First-principles data

At the PBEsol+SOC level, K3 Sr1 [Pm-3m] shows a DOS within ~0.2 eV of E_F of 1.054 states/eV per atom and an avg. Fermi velocity v_F of 5.202 10⁵ m/s.
At the PBE level, Hf3ZrTiN5 [Imm2] (+1.5% biaxial strain in the (001) plane, other dimensions held) shows a DOS within ~0.2 eV of E_F of 0.358 states/eV per atom, a ΔE vs. the undeformed cell of 9.433 meV atom⁻¹ and a ⟨σ_∥⟩ (tension positive) of 8.651 GPa.
At the r2SCAN level, ordered MoSi0.5Ge1.5 [Amm2] shows a DOS within ~0.2 eV of E_F of 0.134 states/eV per atom.
At the r2SCAN level, tin triphosphide [R-3m] (under an applied pressure of 8 GPa) shows a DOS within ~0.2 eV of E_F of 0.199 states/eV per atom.
According to LAK, Bi2 Ga1 Tl1 [P4/mmm] has a DOS within ~0.2 eV of E_F of 0.456 states/eV per atom.
According to PBEsol, Hf4 N3 [I4/mmm] ((001)-plane biaxial strain: +1%) has a DOS within ~0.2 eV of E_F of 0.451 states/eV per atom, a ΔE vs. the undeformed cell of 3.992 meV atom⁻¹ and a ⟨σ_∥⟩ (tension positive) of 4.780 GPa.
At the LDA level, ordered Ge0.2Si0.8C [R3m] shows a DOS within ~0.2 eV of E_F of 0.162 states/eV per atom.
At the LDA level, CuSi3 [P-6m2] (remark: doubtful) shows a DOS within ~0.2 eV of E_F of 0.356 states/eV per atom and an avg. Fermi velocity v_F of 10.30 10⁵ m/s.
At the r2SCAN level, Ca3Hf3Cd2C2 [P-4m2] (-1.5% biaxial strain in the (001) plane) (remark: doubtful: the average over energy may be far from the value at the Fermi level itself, and can even change the other way) shows a DOS within ~0.2 eV of E_F of 0.745 states/eV per atom.
At the PBE level, As1 Ba1 P1 Pd2 [P4mm] shows a DOS within ~0.2 eV of E_F of 0.314 states/eV per atom, a Voigt–Reuss–Hill shear modulus of 27.64 GPa, an E_VRH of 71.61 GPa, an elastic constant C11 of 128.5 GPa, an elastic constant C12 of 27.74 GPa and an elastic constant C13 of 37.07 GPa.
At the PBE+D3(BJ) level, MoReS2Se2 [P-6m2] (-1.5% uniaxial strain along [11-20]) shows a DOS within ~0.2 eV of E_F of 0.349 states/eV per atom, a ΔE vs. the undeformed cell of 2.400 meV atom⁻¹ and a uniaxial stress (tension positive) of -2.915 GPa.
At the BLYP level, Si2 Ti1 W1 [Pmc2_1] (+0.75% uniaxial strain parallel to [010]) shows a DOS within ~0.2 eV of E_F of 0.723 states/eV per atom.